Computed values

r2SCAN meta-GGA run on Cu₂AuAlSe₄ (space group I4̄2m, #121) finished: magnitude of C_Q(Au) = 48.4 MHz, highest NQR transition frequency for Au = 24.2 MHz
r2SCAN with HSE06 band edges run on Ba₂ScO₃F (space group I4mm, #107), S_F center, growth conditions most conducive to defect formation finished: defect formation energy at mid-gap = 1.08 eV
r2SCAN meta-GGA run on Zr₂Fe₇ (space group C2/m, #12) finished: stiffness coefficient c35 = -7.4 GPa
r2SCAN+rVV10 shifted to the HSE06 gap run on Rb₂KNpS₄ (space group P2/m, #10) finished: coefficient of direct absorption for 589 nm light = 16 per μm
r2SCAN+rVV10 run on AlAsO₄(011̄2)/rhombohedral Al₂O₃(011̄2) finished: interfacial dipole energy = 0.55 eV
r2SCAN meta-GGA run on La₂Pd₃AuZn₄ (space group P4̄m2, #115) finished: principal EFG component V_zz at the Au site = 7.04 ×10²¹ V/m², gold electric field gradient (EFG) asymmetry parameter = 0.00
r2SCAN+SOC run on SrAl12O19 (space group P63/mmc), electrons finished: thermopower S with 1e+18 carriers/cm³ at 300 K = -391 μV K⁻¹, thermopower S with 1e+19 carriers/cm³ at 300 K = -202 μV K⁻¹, thermopower S with 1e+20 carriers/cm³ at 300 K = -64 μV K⁻¹
HSE06 hybrid DFT run on diamond (carbon), As_C–As_C (remark: As_C–As_C(0) is lower with its parts further apart) finished: pair binding energy for As_C⁰ + As_C⁰ → (As_C–As_C)⁰ (energy cost of separating the pair) = -0.37 eV
HSE06+SOC run on Na₂PdC₂ (space group P3̄m1, #164), holes in the valence band finished: maximum PF/τ at 300 K = 39 ×10¹⁰ W/(m K² s), maximum PF/τ at 600 K = 99 ×10¹⁰ W/(m K² s), maximum PF/τ at 900 K = 140 ×10¹⁰ W/(m K² s)
r2SCAN with HSE06 band edges run on C3A (Ca₃Al₂O₆) (space group I4/mmm, #139), Fe_Al center, growth conditions most conducive to defect formation finished: defect formation energy at the valence band maximum (q = +1) = -0.94 eV, defect formation energy at the valence band maximum (q = 0) = 0.17 eV
r2SCAN+rVV10 shifted to the HSE06 gap run on Rb₂U₂HfSe₆ (space group C2/m, #12) finished: coefficient of direct absorption for 589 nm light = 7.0 per μm
HSE06 hybrid DFT run on hexagonal germanium(IV) oxide, Hᵢ–P_Ge finished: net magnetic moment of the defect with charge +2 = 0 μ_B
r2SCAN+SOC run on CrPt₆Sn (space group P4/mmm, #123) finished: μ_orb of Cr (spins ∥ c) = 0.136 μ_B, chromium orbital moment m_orb for S ∥ a = 0.128 μ_B
r2SCAN+rVV10 shifted to the HSE06 gap run on C₃H₆F₃O₃SSe₂ (space group P1̄, #2) finished: coefficient of direct absorption for 589 nm light = 8.5 per μm
r2SCAN+SOC run on CrIrPt₂ (space group P4/mmm, #123) finished: μ_orb of Ir (spins ∥ c) = 0.132 μ_B, iridium orbital moment m_orb for S ∥ a = 0.103 μ_B
r2SCAN+SOC run on Zr₆MnGe₂ (space group P6̄2m, #189) finished: magnetocrystalline anisotropy K = -0.076 MJ/m³, MAE = -0.086 meV per magnetic atom
HSE06 hybrid DFT run on rhombohedral lanthanum aluminium oxide (space group R3̄c, #167), N_O–Hf_Al (remark: Hf_Al–N_O(+5) is lower with its parts further apart; Hf_Al–N_O(+5) may not be converged; shallow levels aren't counted) finished: most positive stable charge state = 5 e
r2SCAN+SOC run on CsK₂CoO₂ (space group I4/mmm, #139) finished: magnetocrystalline anisotropy K = -0.91 MJ/m³, MAE = -0.77 meV per magnetic atom
r2SCAN meta-GGA run on Sc₄IrAu₂Zn (space group R3̄m, #166) finished: magnitude of C_Q(Au) = 23.5 MHz, highest NQR transition frequency for Au = 11.8 MHz
r2SCAN+SOC run on Sr₄Fe₃MoO₁₂ (space group Im3̄m, #229) finished: magnetocrystalline anisotropy K = 0.13 MJ/m³, MAE = 0.063 meV per magnetic atom
r2SCAN meta-GGA run on Ir₂Ta₉S₆ (space group P6̄2m, #189), Mössbauer signal from 193Ir nuclei finished: electric quadrupole splitting at the iridium nucleus = 4.17 mm/s, principal EFG component V_zz at the Ir site = 27.1 ×10²¹ V/m², iridium electric field gradient (EFG) asymmetry parameter = 0.00
r2SCAN+SOC run on Mg2InCr3S8 (space group R-3m) finished: μ_orb of Cr (spins ∥ c) = -0.018 μ_B, chromium orbital moment m_orb for S ∥ a = -0.017 μ_B
r2SCAN meta-GGA run on rock-salt TaC (space group Fm-3m) finished: CIELAB a* = -1
r2SCAN meta-GGA run on BaAuAl2 (space group R3m) finished: principal EFG component V_zz at the Au site = 26.5 ×10²¹ V/m², gold electric field gradient (EFG) asymmetry parameter = 0.00
r2SCAN meta-GGA run on BaAuInGe₂ (space group I4mm, #107) finished: magnitude of C_Q(Au) = 23.8 MHz, highest NQR transition frequency for Au = 11.9 MHz
r2SCAN+SOC run on MgTcF₆ (space group P3̄1c, #163) finished: magnetocrystalline anisotropy K = -0.52 MJ/m³, MAE = -0.32 meV per magnetic atom
r2SCAN+SOC run on La₂ScNi₉ (space group R3̄m, #166) finished: magnetocrystalline anisotropy K = -0.011 MJ/m³, MAE = -0.0014 meV per magnetic atom
r2SCAN+rVV10 run on Sr(111) on Al-ended AlB2(0001) (aluminium diboride structure) (remark: this method failed its lab check) finished: interfacial work of adhesion (bounded above by 2γ of the metal) = 0.98 J/m²
HSE06 hybrid DFT run on LiMn₅Br₁₂ (space group C2/m, #12) finished: magnitude of the largest Mn magnetic moment within atomic spheres = 4.66 μ_B
r2SCAN meta-GGA run on SrGeWO₆ (space group P312, #149) finished: single-axis rms displacement u_rms (Sr, 0 K) = 0.043 Å, single-axis rms displacement u_rms (Ge, 0 K) = 0.037 Å, single-axis rms displacement u_rms (W, 0 K) = 0.031 Å, single-axis rms displacement u_rms (O, 0 K) = 0.056 Å
r2SCAN with HSE06 band edges run on β-trisilicon tetranitride, Y_Si center, growth conditions most conducive to defect formation finished: defect formation energy at the valence band maximum (q = 0) = 5.15 eV, defect formation energy at the valence band maximum (q = -1) = 6.13 eV
r2SCAN with HSE06 band edges run on hafnium pyroarsenate (HfAs₂O₇) (space group P2₁/c, #14), Nb_Hf center, growth conditions most conducive to defect formation (remark: further charges may be stable) finished: defect formation energy at the valence band maximum (q = +1) = -2.85 eV, defect formation energy at the valence band maximum (q = 0) = 1.47 eV, defect formation energy at the valence band maximum (q = -1) = 5.60 eV, defect formation energy at the valence band maximum (q = -2) = 10.71 eV, defect formation energy at the valence band maximum (q = -3) = 14.54 eV